{"compound": "amorphous Ge8Se61S31", "method": "r2SCAN+rVV10", "remark": "a learned potential made the glass", "high-frequency dielectric constant ε∞": 6.23, "static dielectric constant ε0": 7.49}
{"compound": "amorphous Al65Si13Hf12Sr10 oxide", "method": "r2SCAN+rVV10", "remark": "a learned potential made the glass", "high-frequency dielectric constant ε∞": 2.89, "static dielectric constant ε0": 9.88}